Ni₂Si in No. 62, B bound to the Si vacancy, nearest neighbors of B: 9 Ni | PBEsol on rescaled r²SCAN geometries (remark: not checked against measurements) | ZPE-uncorrected E_bind(B_i–vacancy) with attraction taken as positive 3.04 eV | Eb(B–vacancy) for interstitial B (positive = bound, incl. r²SCAN ZPE) 3.09 eV